Calculated properties

Q: What does HSE06+D3(BJ) give for Sn4S6TeSe in P1?
A: The calculated E_g is 0.97 eV.

Q: What does HLE17 give for Ga3NPAs in No. 156 (at a pressure of 10 GPa)?
A: The calculated E_g is 0.00 eV.

Task: estimate the BEEF-vdW result for TaWMo2 in No. 12.
Answer: calculated E_g 0.00 eV

Measurements on unstrained Zn3In2O6 (lamellar, wurtzite-type ZnO slabs interspersed with InO3 lamella, R-3m) find a band gap of 2.6 eV.
Q: What does r²SCAN give for Zn3In2O6 in No. 160 (under biaxial strain of +1.5% in the (0001) plane)?
A: The calculated E_g is 1.07 eV.

Q: What does MS0 give for InGaAl2Sb4 in No. 111?
A: The calculated E_g is 0.55 eV.

In experiments on Ag2O (Pn-3m), the band gap is 1.2 eV.
Task: estimate the r²SCAN+rVV10 result for Ag2O in No. 225.
Answer: calculated E_g 0.00 eV

Q: What does HSE give for CaO2 in No. 15 (under biaxial strain of -4.5% in the (001) plane)?
A: The calculated E_g is 5.21 eV.

Q: What does r²SCAN+D4 give for MgHgZn2S4 in R3m (-1.2% biaxial strain in the (0001) plane)?
A: The calculated E_g is 1.36 eV.